[r2SCAN+rVV10 shifted to the HSE06 gap] C10H12CuN2O8S2 (P21/c, #14): long-wavelength refractive index = 1.67, high-frequency dielectric constant = 2.78, refractive index n (λ = 589 nm) = 1.69, birefringence in the long-wavelength limit = 0.156, Δn at 589 nm = 0.167, Abbe's number = 47